At the DFT (PBEsol) level, P at the Σ3 (111)[1-10] symmetric tilt grain boundary in fcc Rh (one solute atom per 0.75 nm²) (remark: the same calculation in r2SCAN missed its lab check) shows a lowest segregation energy, referenced to a substitutional site in bulk Rh (negative values favour segregation) of -0.09 eV.
At the RPBE level, Ru at the Rh/SiO2 coincidence phase boundary, (111) plane of Rh against the O-terminated (0001) plane of α-quartz SiO2 (one solute atom per 0.81 nm², matched at 13:4 surface cells, rotated by 13.9°, SiO2 strained by -1.5% and -1.5%) (remark: not checked against measurements; an idealized interface, with no sites tried inside the SiO2) shows a lowest segregation energy, referenced to a substitutional site in bulk Rh (negative values favour segregation) of -0.27 eV.
At the DFT (r2SCAN) level, interfacial F in the Rh(111)/Ti-TiN(111) coincidence interface (Ti-terminated TiN) (substituting on the most compressed Rh site, one solute atom per 1.00 nm², matched at 16:13 surface cells, rotated by 13.9°, TiN strained by -0.4% and -0.4%) (remark: not checked against measurements; an idealized interface, with no sites tried inside the TiN) shows a segregation energy from substitutional solution in bulk rhodium (negative when the solute is bound) of -0.64 eV.
At the DFT (PBEsol) level, S at the Rh(111)/TaN(0001) coincidence interface with N-terminated WC-type TaN (one solute atom per 1.00 nm², matched at 16:13 surface cells, rotated by 13.9°, TaN strained by 1.5% and 1.5%) (remark: not checked against measurements; an idealized interface, with no sites tried inside the TaN) shows a lowest segregation energy, referenced to a substitutional site in bulk Rh (negative values favour segregation) of -1.25 eV.
According to DFT (r2SCAN), interfacial Ti in the Rh(111)/Si3N4(0001) coincidence interface (beta polymorph of Si3N4) (most stable interstitial site, one solute atom per 1.56 nm², matched at 25:3 surface cells, rotated by 30°, Si3N4 strained by 2% and 2%) (remark: not checked against measurements; an idealized interface, with no sites tried inside the Si3N4) has a segregation energy from substitutional solution in bulk rhodium (negative when the solute is bound) of -0.24 eV.